At the HSE06 hybrid DFT level, a vacant Hf site complexed with a Nb-for-Hf substitution in monoclinic HfO2 [P2_1/c, no. 14] (remark: the host may rearrange around Nb_Hf–v_Hf(+1); Nb_Hf–v_Hf can rearrange into a lower defect; the host may rearrange around v_Hf(0)) shows a pair binding energy for Nb_Hf[+] + Vac_Hf[0] -> (Nb_Hf-Vac_Hf)[+] (positive if bound) of 0.36 eV.

At the PBE0 level, a Sc-for-Zr substitution complexed with a Ge-for-Zr substitution in m-ZrO2 shows a pair binding energy for Ge_Zr[0] + Sc_Zr[0] -> (Ge_Zr-Sc_Zr)[0] (positive if bound) of 0.46 eV, a pair binding energy for Ge_Zr[0] + Sc_Zr[-] -> (Ge_Zr-Sc_Zr)[-] (positive if bound) of 0.10 eV and a pair binding energy for Ge_Zr[2-] + Sc_Zr[-] -> (Ge_Zr-Sc_Zr)[3-] (positive if bound) of -0.19 eV.

At the HSE06 hybrid DFT level, Hf on Si's site next to S on O's site in alpha-quartz SiO2 [P3221] (remark: Hf_Si–S_O(+3) may not be converged; S_O(+2) may not be converged; the host may rearrange around S_O(+2)) shows a pair binding energy for E_F at the VBM (positive if bound) of 2.54 eV.